DFT results

Crystal; Symmetry; Method; Remark; Heat of formation [eV/atom]
Ag2CuSn; P21/m; r2SCAN+SOC; doubtful: it includes the strain energy of another functional's geometry; 0.1